Task: estimate the PET-OMAD-S (machine-learned potential) result for Zr3CN [R3c].
Answer: VRH shear modulus G 98.86 GPa, Young's modulus E in the Hill approximation 243.5 GPa, elastic tensor component C11 282.1 GPa, elastic tensor component C12 92.73 GPa, elastic tensor component C13 69.82 GPa and elastic tensor component C33 331.6 GPa